Computed values

RPBE predicts that O at the Σ9 symmetric tilt grain boundary with [1$\bar{1}$0] tilt axis and (114) habit plane in fcc Ir (Γ = 1/1.25 atoms/nm²) (remark: the same calculation in r2SCAN missed its lab check) has a min E$_{seg}$ vs. substitutional solute in bulk Ir (E$_{seg}$ < 0: segregation favored) of -1.37 eV.
RPBE gives W at the coincidence interface of Ir(111) with Ti-terminated TiN(111) (one solute atom per 1.02 nm², matched at 16:13 surface cells, rotated by 13.9°, TiN strained by 0.8% and 0.8%) (remark: not checked against measurements; an idealized interface, with no sites tried inside the TiN) a min E$_{seg}$ vs. substitutional solute in bulk Ir (E$_{seg}$ < 0: segregation favored) of 0.20 eV.
DFT (PBEsol) predicts that interfacial Ru in the Ir(111)/SiO$_2$(0001) coincidence interface (crystalline SiO$_2$, α-quartz structure, O-terminated) (interfacial solute density of one atom per 0.83 nm², 13:4 surface cells in coincidence at 13.9°, SiO$_2$ side strained by -0.4% and -0.4%) (remark: not checked against measurements; an idealized interface, with no sites tried inside the SiO2; the partner has distorted) has a min E$_{seg}$ vs. substitutional solute in bulk Ir (E$_{seg}$ < 0: segregation favored) of -0.36 eV.
r2SCAN meta-GGA predicts that O at the coincidence interface of Ir(111) with β-Si3N4(0001) (most stable interstitial site, one solute atom per 1.60 nm², matched at 25:3 surface cells, rotated by 30°, Si3N4 strained by 3.2% and 3.2%) (remark: not checked against measurements; an idealized interface, with no sites tried inside the Si3N4) has an energy of the segregated solute minus that of the solute on a substitutional site in bulk Ir of -3.10 eV.